Simulation summary

Task: estimate the optB88-vdW//rev-vdW-DF2 result for the reaction BH2N(C(CH3)(NCH3))(CH3)* → BHN(C(CH3)(NCH3))(CH3)* + H* on Ru(10-11) (remark: the same calculation in rev-vdW-DF2 missed its lab check; a lower, chelated state may have been missed).
Answer: activation energy from the adsorbed reactant 0.21 eV

Q: What does r2SCAN+rVV10 give for Na adatom on free-standing 1H-MoSe2 monolayer with a MoSe_6 vacancy, one Mo removed with all six nearest Se (at its landing site)?
A: The Bader charge of Na is 0.86 e, the Hirshfeld spin moment of Na is 0.00 μB, the net magnetic moment (spin) is 1 μB, the nearest-neighbor Na–Se distance is 3.24 angstrom and the nearest-neighbor Na–Mo distance is 3.64 angstrom.

Q: What does rev-vdW-DF2 give for a single Rh-for-Si substitution 2.6 Å under the mixed Si–Ti termination of Ti5Si3(0001)?
A: The Δz of Rh from the topmost clean-surface atoms (positive outward) is -2.52 angstrom, the Rh displacement from the ideal lattice site is 0.12 angstrom, the distance between Rh and the closest Ti atom is 2.49 angstrom, the distance between Rh and the closest Si atom is 2.72 angstrom, the Bader charge on Rh is -1.76 e and the max. host atom displacement is 0.25 angstrom.

Task: estimate the rev-vdW-DF2//r2SCAN+rVV10 result for AlEt3 adsorbed on Si0.5Ge0.5(100)-(2×1), with one Cl on each dimer atom (coverage 0.82 per nm², reacted: split into AlC4H10Cl (with Cl from the surface, unbound) and C2H5 (on Si), 1 Al-C bond opened) (remark: not checked against measurements; one random arrangement of the alloy; counts from the monomer, though the vapour can be largely dimers; other products may be lower).
Answer: ΔE_ads, reactive, from the gas phase (exothermic < 0) -1.71 eV

Task: estimate the r2SCAN meta-GGA result for a Zn atom (neighbours O at 1.85, 1.97 and 2.10 Å; H at 1.67 Å; nearest metal In at 3.03 Å; 1.67 Å from the defect) at an O vacancy holding one H (charge +1; as H on metal; the missing O was bonded to 2 In and 2 Zn; nearest metals Zn at 1.7 Å, In at 2.2 Å, In at 2.5 Å, Zn at 2.7 Å and Ga at 3.2 Å) in amorphous InGaZnO_x (In/Ga/Zn molar ratio 1/1/2) (remark: not checked against measurements; a learned potential made the glass; without the cell's charged background, about 0.2 eV higher per unit of positive charge; with the core hole its sign may differ).
Answer: Zn 1s binding energy shift in the initial-state approximation, relative to the Zn mean in the pristine film 0.96 eV and initial-state contribution to the Zn 1s binding energy shift, referenced to the same atom with no defect present 0.83 eV

Q: What does HSE06 + one-dimensional multiphonon theory give for substitutional carbon on the oxygen site in o-HfO2 (Pca2_1, orthorhombic) (at the O site with 4 Hf neighbors (average distance 2.18 Å), spin moment 0 μB in the +4 charge state and 1 μB in the +3 charge state, with the +4 charge state in a metastable structure) (remark: it has rearranged away from the named sites; from an extrapolated curve; other routes probably dominate; such values missed their lab check badly, and real capture can be far faster)?
A: The direct nonradiative multiphonon electron capture cross section at room temperature, initial charge state +4 is 1.8e-23 cm², the direct nonradiative multiphonon electron capture cross section at T = 150 K, initial charge state +4 is 1e-24 cm², the direct nonradiative multiphonon electron capture cross section at T = 450 K, initial charge state +4 is 4.6e-22 cm², the Cn (300 K, direct multiphonon capture, defect charge q = +4 before capture) is 1.6e-16 cm³/s and the activation energy of the electron capture cross-section near 300 K, charge state +4 is 0.17 eV.

Task: estimate the HISS + one-dimensional multiphonon theory with HSE06 coupling result for a defect pair of a substitutional gallium dopant and a substitutional gallium dopant in diamond-cubic Ge (overall spin moment 1 μB when the defect charge is -1, 0 μB when it is -2) (remark: the pair isn't bound at some charges; from an extrapolated curve; other routes probably dominate; such values missed their lab check badly, and real capture can be far faster).
Answer: direct nonradiative multiphonon electron capture cross section at room temperature, initial charge state -1 4.1e-20 cm²

Task: estimate the HSE06 hybrid DFT result for a defect pair of a substitutional magnesium dopant and the vacancy in diamond (C) (overall spin moment 2 μB when the defect charge is -2, 1 μB when it is -3) (remark: an unsure charge correction).
Answer: (2-/3-) charge transition level above the VBM 4.26 eV and (2-/3-) charge transition level below the CBM 1.04 eV